titanium(IV) oxide (P4_2/nmc, no. 137), using the HfO2 cell parameters
functional: DFT (r2SCAN)
frequency of the lowest Γ-point optical mode (negative values denote imaginary frequencies): -139.5 cm^-1
direction-averaged optical dielectric constant: 7.732
direction-averaged n(0): 2.781
birefringence (ne − no): -0.567
observed: unstrained TiO2 (anatase, I41/amd): refractive index 2.52; unstrained TiO2 (rutile, P42/mnm): electronic permittivity 7.37 (weighted mean over directions), size of the birefringence 0.287 (at 589 nm)

Ga2PAs (P3m1, no. 156), -1% (10-10) biaxial strain
functional: PET-OMat-S (machine-learned potential)
frequency of the lowest Γ-point optical mode (negative values denote imaginary frequencies): 58.34 cm^-1

hexagonal tungsten monocarbide (P-6m2, no. 187), using the WN cell parameters
functional: PET-OMat-S (machine-learned potential)
frequency of the lowest Γ-point optical mode (negative values denote imaginary frequencies): 557.9 cm^-1

HgZn2S2Te (P3m1, no. 156)
functional: PET-OMAD-S (machine-learned potential)
frequency of the lowest Γ-point optical mode (negative values denote imaginary frequencies): 21.58 cm^-1

HfZrO4 (Cmmm)
functional: DFT (PBEsol)
frequency of the lowest Γ-point optical mode (negative values denote imaginary frequencies): 109.8 cm^-1
direction-averaged optical dielectric constant: 4.935
direction-averaged n(0): 2.221

Ga2TeSe, sheet
functional: PET-OMat-S+D3(BJ) (machine-learned potential)
frequency of the lowest Γ-point optical mode (negative values denote imaginary frequencies): 44.85 cm^-1

tetragonal silicon(IV) sulfide (I-42d, no. 122)
functional: DFT (PBEsol)
frequency of the lowest Γ-point optical mode (negative values denote imaginary frequencies): 115.6 cm^-1
direction-averaged optical dielectric constant: 5.490
direction-averaged n(0): 2.343
birefringence (ne − no): 0.028

K4SbNbO6 (P3, no. 143)
functional: DFT (PBE)
frequency of the lowest Γ-point optical mode (negative values denote imaginary frequencies): 52.79 cm^-1